Computed values

PBE run on orthorhombic Ca3Ni (space group Pnma) finished: cell volume per atom = 30.2 Å³/atom
r2SCAN run on rhombohedral C3N (space group R-3m) finished: cell volume per atom = 8.7 Å³/atom